DFT results

compound & symmetry & case & functional & result \\
\hline
Ta2NbTiN4 & P3m1 & +0.5% biaxial strain in the (0001) plane & PET-OMat-S (machine-learned potential) & E_strained − E_unstrained 1.057 meV/atom; mean in-plane stress σ∥ (positive = tensile) 3.165 GPa \\
W3Ag & Cmmm, #65 & at p = 3 GPa & PBEsol & density of states within about 0.2 eV of the Fermi energy 0.598 states/eV per atom; Fermi velocity averaged over the Fermi surface 5.512 10⁵ m/s \\
PdCo2P2O8 & P21/c, #14 & - & PBE+U & a-axis lattice constant 6.082 Å; unit cell dimension b 4.909 Å; unit-cell parameter c 10.46 Å; angle β between the conventional lattice vectors a and c 92.20 deg \\
Ga2AsBi & P-4m2, #115 & - & RPBE & V/N 29.4 Å^3/atom \\